Q: What does r2SCAN+U give for β-Mn2V2O7 [C2/m]?
A: The min(donor d weight at VB edge, acceptor d weight at CB edge) is 45 %.

Task: estimate the r2SCAN+rVV10 result for NbAg3Se3S [#160].
Answer: min(donor d weight at VB edge, acceptor d weight at CB edge) 25 %

Q: What does r2SCAN+U give for MnVAsO6 [P312]?
A: The min(donor d weight at VB edge, acceptor d weight at CB edge) is 46 %.

Task: estimate the r2SCAN+U result for V2HfMnO8 [#119].
Answer: min(donor d weight at VB edge, acceptor d weight at CB edge) 56 %

Task: estimate the r2SCAN+U result for NbScMn2O6 [#146].
Answer: min(donor d weight at VB edge, acceptor d weight at CB edge) 50 %

Q: What does r2SCAN+U give for manganese niobate [#146]?
A: The min(donor d weight at VB edge, acceptor d weight at CB edge) is 47 %.

Q: What does r2SCAN+U give for TaScMn2O6 [#146]?
A: The min(donor d weight at VB edge, acceptor d weight at CB edge) is 50 %.

Q: What does r2SCAN+U give for Mo3Mn2O8 [#160]?
A: The min(donor d weight at VB edge, acceptor d weight at CB edge) is 33 %.

Q: What does r2SCAN+U give for Sr2CoWO6 [P21/c]?
A: The min(donor d weight at VB edge, acceptor d weight at CB edge) is 44 %.

Task: estimate the r2SCAN+U result for NbMnSbO6 [#102].
Answer: min(donor d weight at VB edge, acceptor d weight at CB edge) 54 %

Task: estimate the r2SCAN+U result for La3Mn2NbO9 [P321].
Answer: min(donor d weight at VB edge, acceptor d weight at CB edge) 50 %